Calculated properties

Calculations on SiH2Cl adsorbed on Rh(211) with rev-vdW-DF2 (remark: a bond is so stretched that an adsorbate may be little more than its pieces; some starts fell apart, so it may be short-lived) yield a d(Si_ads–Rh_surf), shortest of 2.29 Å, a d(H_ads–Rh_surf), shortest of 1.64 Å, a d(Cl_ads–Rh_surf), shortest of 2.45 Å, an intra-adsorbate Si–H bond length of 1.49 Å and an intra-adsorbate Si–Cl bond length of 2.23 Å.
Calculations on SiCl adsorbed at the Si-terminated (011) face of MnP-structured RhSi, with axes b < a < c with rev-vdW-DF2 yield a d(Si_ads–Rh_surf), shortest of 2.41 Å, a shortest adsorbate-surface Si-Si bond length of 2.51 Å and an intra-adsorbate Si–Cl bond length of 2.09 Å.